Simulation summary

CoPd5 (#155), at 3 GPa; PBEsol; mean atomic volume 13.9 Å³ per atom